Calculated properties

At the HSE06 level, CsSnBrICl (P4/mmm, no. 123) (periodic 2/2 multilayer) shows a calculated electronic band gap of 0.4 eV.
According to LDA (VWN), ZrSnS$_{4}$ (C2/m, no. 12) has a calculated electronic band gap of 0.0 eV.
At the RPBE level, Mg$_{3}$In$_{3}$Si$_{2}$ (Pm, no. 6) shows a calculated electronic band gap of 0.0 eV.
According to HSE06, BiScO3 (P63/mmc) has a calculated electronic band gap of 2.1 eV.